Computed values

MnAl4C2 (No. 12), gap: HSE06, wavelength: 248, period: 100, width: 30, height: 150 by r2SCAN, with independent particles => n (film, λ = 248 nm) 2.11, Im(ñ) of the film at 248 nm 1.67
CuSi2BAs4 (No. 82), (2 1 3) surface by r²SCAN (remark: may be polar) => surface energy γ 0.91 J/m^2
LaAg4Cd7 (No. 88) by GGA-PBEsol => magnetization M 0.00 μB/atom
PbYBiZrO6 (No. 1) by r2SCAN+rVV10 => magnetization M 0.00 μB/atom
Rb2TeS2 (No. 36) by a fit to the RPA's screening (on r2SCAN's bands) => inverse screening length 1.16 Å⁻¹
Ti2O2N (No. 15) by r²SCAN => theoretical density 4.54 g cm⁻³, E_compound − E_competing phases 96 meV atom⁻¹, crystal binding energy relative to isolated atoms 6.65 eV atom⁻¹, density of states at the Fermi level 0.43 per eV per atom
LaAgO2 (R-3m) by r²SCAN => shear modulus 23.1 GPa, elastic modulus (E) 64.3 GPa
Cd4AsP3 (No. 4) by r2SCAN+rVV10 => shear modulus 31 GPa, elastic modulus (E) 82 GPa
hafnium germanate (HfGeO4) (No. 88), (0 0 1) surface by r²SCAN => surface energy γ 1.19 J/m^2
L21 YPd2Sn by r²SCAN => heat of formation -0.89 eV atom⁻¹
Lu2PSe (No. 166) by r2SCAN+rVV10 => volume per atom 21.3 Å³ per atom
Sc3Ti4Ge2N10 (No. 164) by r²SCAN => ρ_ph(300 K) along the best-conducting direction (r2SCAN, SOC-corrected where applicable) 71.61 uOhm cm
BaSbTe3 (No. 14), (1 0 0) surface by r²SCAN => work function φ 4.47 eV
NiAs-type vanadium monotelluride by HSE06 => calculated band gap 1.16 eV
MgBe3B2N2 (No. 160) by r²SCAN => shear modulus 144 GPa, elastic modulus (E) 342 GPa
Ti2CO (R-3m), (0001) surface by r²SCAN => surface energy γ 1.73 J/m^2
Li2Zn4O5 (No. 58) by HSE06 => calculated band gap 2.94 eV
Sc5Ta2B12 (No. 71) by r²SCAN => heat of formation -0.89 eV atom⁻¹
Lu3O4Br (Cmcm) by r²SCAN => calculated band gap 4.76 eV
calcium pyroniobate (Ca2Nb2O7) (No. 9) by r²SCAN => ε_s 100.2 [expt.: Ca2Nb2O7 (monoclinic, P21): static permittivity = 45 (constant strain, 33 component)]
Ag3Sn5P6 (No. 217), temperature: 600, bands: hse06, carriers: holes, doping: 19 by AMSET without the carriers' screening of phonons (r2SCAN's bands fitted to HSE06's, with spin-orbit coupling) => μ_p at 600 K from AMSET 45 cm² V⁻¹ s⁻¹, hole mobility μ_h at 600 K along the second-highest-mobility axis (AMSET) 45 cm² V⁻¹ s⁻¹, fraction of hole scattering due to polar phonons in the pure crystal at 600 K 86 %, Fröhlich scattering rate for holes in the pristine material at 600 K 47.0 per ps, AMSET-calculated mobility at 600 K for a hole concentration of 10¹⁹ cm⁻³ 40 cm² V⁻¹ s⁻¹, AMSET-predicted p-type electrical conductivity at a carrier density of 10¹⁹ cm⁻³ and T = 600 K 64 S/cm
CuMgPt2O6 (No. 65), temperature: 300 by Boltzmann equation in PET-OMat, on a structure that the potential relaxed and DFT didn't => κ_C/(κ_P + κ_C) at 300 K (phonon BTE, ML potential) 0.90 %, fraction of the scattering of heat-carrying phonons arising from four-phonon (4ph) processes at 300 K in a Boltzmann transport calculation with a machine learning interatomic potential (MLIP) 6.9 %, cutoff MFP giving half of the total lattice thermal conductivity at 300 K by the BTE with a machine-learned force field 80.7 nm, lattice contribution to the a-axis thermal conductivity at 300 K (MLFF + BTE) 22.29 W/mK, MLIP-based phonon thermal conductivity in the b direction at 300 K from Boltzmann transport theory 12.87 W/mK, κ_L,c(300 K) from MLIP + phonon BTE 35.98 W/mK
titanium dioxide (TiO2) (No. 60) by r2SCAN with independent particles and HSE06's gap, where absorption reaches 1 per μm => photon energy at which the absorption coefficient reaches 1 μm⁻¹ 3.99 eV
CuAlSi2As4 (No. 112), (2 1 1) surface by r²SCAN => surface energy γ 0.88 J/m^2